* amorphous In-Ga-Zn oxide (In:Ga:Zn = 1:3:6), O atom (bonded to 1 In, 2 Ga and 1 Zn; 2.86 Å from the defect) at an O vacancy holding one H (charge +1; as H on metal; the missing O was bonded to 2 Ga and 1 Zn; nearest metals Ga at 1.8 Å, Ga at 1.8 Å, Zn at 2.6 Å, Zn at 3.2 Å and Ga at 3.4 Å): HSE06 on r²SCAN geometries (remark: such values missed their lab check; a learned potential made the glass; the sign means little, as η is near 1) nuclear quadrupole coupling constant C_Q of ¹⁷O -4.53 MHz
* HBr/α-MoO3(010) adsorption system (10.8 molecules nm⁻², initially clean surface), reaction HBr(g) → HBr(surface, split or whole), simulation cell with a 1.29 nm² cross-section parallel to the surface: rev-vdW-DF2//r²SCAN+rVV10 (remark: not checked against measurements; a rebuilt layer, which a real surface needn't reach; the slab may be too thin) integral reaction energy at this coverage, averaged from zero coverage -0.43 eV, mean differential reaction energy over the coverage step from 7.0 per nm² to this coverage -0.32 eV
* amorphous gallium-zinc oxide (1:2 Ga:Zn), O atom (bonded to 2 Ga and 1 Zn; 2.99 Å from the defect) at an O vacancy holding one H (charge +1; as H on metal; the missing O was bonded to 1 Ga and 3 Zn; nearest metals Ga at 1.8 Å, Zn at 2.3 Å, Zn at 2.4 Å, Zn at 2.5 Å and Zn at 3.6 Å): LAK on r²SCAN geometries (remark: such values missed their lab check; a learned potential made the glass) nuclear quadrupole coupling constant C_Q of ¹⁷O 5.49 MHz
* Ni2 Si1 (space group No. 62), Zn diffusion via vacancies, Ni-site species + V_Ni pair, cell setting b < a < c, chemical-potential range cut off by elemental precipitation or spontaneous vacancies, stability against other compounds not imposed: DFT-r2SCAN (remark: this method missed its lab check; diffusion in real samples may be far faster) Ni-rich activation energy for diffusion via equilibrium vacancies 2.21 eV, Si-rich activation energy for diffusion via equilibrium vacancies 1.42 eV
* lone aluminum adatom on monolayer MoTe2, no reaction with the surface: rev-vdW-DF2 (remark: the same calculation in r2SCAN+rVV10 missed its lab check) adatom binding energy Eb, free-atom reference (positive = bound) 1.33 eV
* bare Rh(111), Si atom (in SiH; bonded to H, and to 3 Rh of the surface) of reacted SiH2 (split into SiH (on Rh) and H (on Rh)), coverage 1.01 per nm²: PBEsol ΔSCF on r²SCAN+rVV10 geometries (remark: not checked against measurements; other products may be lower) XPS chemical shift of Si 2p3/2 vs. Si bonded to 2 H in SiH2(g) (adsorbate-free surface work function added) -3.94 eV
* in-plane Hf diffusion along the coincidence interface between Cu(111) and Si-terminated 3C-SiC(111), 13:9 surface unit cells, twist angle 13.9°, in-plane strain in SiC of -1.4% and -1.4%: DFT-PBEsol (remark: the same calculation in r2SCAN missed its lab check; an idealized interface) [-101] diffusion activation energy, migration plus any defect formation 2.15 eV, [1-21] diffusion activation energy, migration plus any defect formation 2.15 eV, activation energy difference relative to bulk diffusion, along the easiest direction 0.40 eV, activation enthalpy of s·δ·Dgb relative to volume diffusion, lowest-energy direction -0.48 eV
* bare monoclinic HfO2(-111), surface Hf atom (bonded to 6 O, and to S of the adsorbate; 1.3 Å below the adsorbate-free surface's top heavy atom) beside reacted MeSH (split into CH3S (on Hf) and H (on O)), coverage 0.76 per nm²: PBEsol ΔSCF on r²SCAN+rVV10 geometries (remark: its lab check passed, but had no case like this; its calibration, in a metal, may not carry over; other products may be lower; less sure for a transition metal in a compound) Hf 4f7/2 core ionization energy (relative to the vacuum level of the surface with no adsorbate, calibrated using one experimental peak) 21.13 eV
* aqueous complexation reaction [Ru(C3H4N2)(H2O)5]2+ + C3H4N2 = [Ru(C3H4N2)2(H2O)4]2+ + H2O, ligand, in any protonation state: pyrazole: LC-ωPBE-D3(BJ)/SMD//B3LYP-D4 with no outer waters (remark: the same calculation in ωB97M-V/SMD missed its lab check; the method's mean absolute error on like measurements is 10.4 log units) base-10 logarithm of the binding constant K at 25 °C 8.7
* O-site N in amorphous In-Zn mixed oxide ([In]:[Zn] = 1:2), on the oxygen site formerly bound to zinc at 1.94 and 2.32 Å and to indium at 2.17 and 2.17 Å: HISS (remark: a learned potential made the glass; not checked against measurements, and a related check on crystals missed; a single hole may be bound too weakly; one site in one model; includes a lasting rearrangement of the glass) donor level (+/0) below Ec 1.68 eV, acceptor level (0/−) below Ec 0.45 eV, donor level (+/0) above Ev 1.32 eV, acceptor level (0/−) above Ev 2.55 eV
* ScI3 adsorbate on the Al3Sc(111) slab with mixed Al–Sc termination and a pre-existing adlayer of 8.6 CH3 units per nm², 1.16 nm² of surface per periodic cell: rev-vdW-DF2 (remark: this method missed its lab check on clean surfaces; it binds differently on the clean surface) E_ads − E_ads(clean surface), positive if weaker 2.10 eV
* Ti–O bond cleavage by HF in the titanium silicate cluster model Ti(OSiH3)2(OH)-OSiH3 in aqueous solution, extra explicit waters: 3, etchant: 1 M, path: new group binds to the metal first: B3LYP-D4/C-PCM (remark: this method missed its lab check; the metal has fewer neighbors than in many solids, so may react far more easily than its film; the metal may hold too few waters; ωB97M-V's barriers on metals are below measured ones; forms with a further bridge, which can be much lower, were left out) rise in G at 25 °C evaluated between the same two points as the ωB97M-V barrier 37.7 kJ/mol
* cubic Y2O3 (space group Ia-3), Ca on Y's site next to a vacancy of O, in its lowest form at each charge: DFT-HSE06 (remark: the supercell may bias an open shell's anisotropy; not checked against measurements) CTL (0/-1) referenced to the valence band edge, cell volume changed hydrostatically by -1.5% 4.651 eV, CTL (0/-1) referenced to the valence band edge, cell volume changed hydrostatically by +1.5% 4.598 eV, Ev-referenced 0/-1 charge-state transition energy at -2% biaxial strain in the (001) plane, most favourable orientation 4.621 eV, Ev-referenced 0/-1 charge-state transition energy at +2% biaxial strain in the (001) plane, most favourable orientation 4.528 eV, defect level E(0/-1) − Ev in the most stable orientation, uniaxially stressed along [110] to -1% strain 4.619 eV, defect level E(0/-1) − Ev in the most stable orientation, uniaxially stressed along [110] to +1% strain 4.597 eV
* Ni1 Si1 (space group No. 62), I bound to the Ni vacancy, 5 Ni and 4 Si around I, one Si hop giving V_Si + Si_Ni, vacancy E_f included, I uptake from HI with H2 evolution, removed Ni relative to its elemental phase: PBEsol on rescaled r²SCAN geometries (remark: not checked against measurements) E_sol (no ZPE) 6.20 eV, E_sol incl. r2SCAN ZPE 6.22 eV
* zinc-blende GaAs (space group F-43m), Mg on Ga's site next to Se on As's site, charge 0, atom: Se with 3 Ga at 2.52 to 2.53 Å and 1 Mg at 2.59 Å, part of the defect: PBEsol ΔSCF on r²SCAN geometries (remark: such values missed their lab check, which had only other elements; one k-point can split like atoms by about 0.3 eV) Se 3d XPS chemical shift vs. Se on the As site (q = +1) -0.37 eV
* F on O's site in amorphous InGaZnO4, mean over sites: DFT-HSE06 (remark: a learned potential made the glass; not checked against measurements; a lower hop is often missed; one hop doesn't show how mobile it is; the sites that gave a value needn't be typical) minimum single-hop activation energy for F migration, q = +1 1.82 eV
* amorphous indium-zinc oxide (1:1 In:Zn), O atom (bonded to 2 In and 2 Zn; 3.31 Å from the defect) at an O vacancy holding one H (charge +1; as H on metal; the missing O was bonded to 1 In and 2 Zn; nearest metals Zn at 1.8 Å, In at 2.1 Å, Zn at 2.4 Å, Zn at 3.4 Å and Zn at 3.5 Å): HSE06 on r²SCAN geometries (remark: such values missed their lab check; a learned potential made the glass; the structure isn't a minimum in HSE06) nuclear quadrupole coupling constant C_Q of ¹⁷O 1.96 MHz
* gas-phase dissociative electron attachment e⁻ + LaH(NEtMe)2 → La(NEtMe)2 + H⁻: B2GP-PLYP-D3(BJ)//ωB97X-D3(BJ) (remark: not checked against measurements) Eth (thermochemical, 0 K) 2.32 eV
* aqueous-phase scission of the Si-N linkage of the cluster Si(OH)3-N(SiH3)2 (model for Si3N4) by H2O2, keeping the O-O bond of H2O2 unbroken, extra explicit waters: 3, etchant: 1 M, mechanism: associative: r²SCAN-D4/SMD//B3LYP-D4 (remark: this method missed its lab check) complexation free energy at 25 °C (reactant complex minus separated reactants) 11.8 kJ/mol, relative free energy ΔG of the adduct IM1 at 25 °C (separated reactants taken as zero) 66.4 kJ/mol, ΔG(separated reactants → TS2) at 25 °C (H transfer) 84.8 kJ/mol, second-intermediate free energy referenced to the free reactants (adduct, 25 °C) 44.9 kJ/mol, free energy of the third transition state (Si-N bond breaking) with respect to the isolated reactants at 25 °C 47.6 kJ/mol, Gibbs free energy of the product complex relative to the separated reactants at 25 °C 4.2 kJ/mol
* CO2 adsorbed on the silicon-terminated (112) face of tetragonal WSi2 already covered with 12.9 oxygen atoms per square nanometer, 1.24 nm² of surface per periodic cell: rev-vdW-DF2 (remark: this method missed its lab check on clean surfaces; the surface itself rearranges; the layer rearranges into a higher form than its reference, and a lower one may exist; may include a further rebuilding of the surface) energy of adsorption (negative = exothermic) -0.78 eV, E_ads − E_ads(clean surface), positive if weaker 0.21 eV
* fluorine-terminated m-HfO2(-111) with a F surface density of 18.3 nm⁻², reaction Hf(PMe3)2* + 4 F* → Hf vacancy + HfF4(PMe3)2(g) at a top Hf atom (originally bonded to 6 F; already out on the surface, 6.3 Å from its lattice site), reconstructed surface, 1.31 nm² cell: rev-vdW-DF2//r²SCAN+rVV10 (remark: not checked against measurements; a state may be metastable; the surface has many rebuilt forms, and lower ones may exist; the surface is metastable, as it has a lower form) energy cost of releasing the etch product from the surface into the gas phase 3.22 eV
* bare β-Si3N4(0001), intact adsorbed Sn(NMe2)4, coverage 0.67 per nm²: r²SCAN on r²SCAN+rVV10 geometries (remark: the surface is metastable, as it has a lower form) change in vacuum level on adsorption (after minus before) -1.62 eV
* reaction Ir(cod)(Cp)* → Ir(Cp)* + cod* on Ir(100), cod: 1,5-cyclooctadiene: r²SCAN+rVV10//rev-vdW-DF2 (remark: this method puts whole depositions too far uphill) reaction energy for separately adsorbed reactants and products -3.62 eV
* H2SO4-mediated Hf–O bond scission in the HfO2 model cluster Hf(OH)3-OHf(OH)3 in water, explicit solvation by 3 further H2O, 1 mol/L etchant with its constituents already together, a pathway other than the lowest identified, initiated by coordination of the new group to the metal: LC-ωPBE-D3(BJ)/SMD//B3LYP-D4 (remark: this method missed its lab check; the metal has fewer neighbors than in many solids, so may react far more easily than its film; the metal may hold too few waters; ωB97M-V's barriers on metals are below measured ones; forms with a further bridge, which can be much lower, were left out) effective activation Gibbs energy at 25 °C (maximum rise above the lowest preceding minimum, reactants included) 60.3 kJ/mol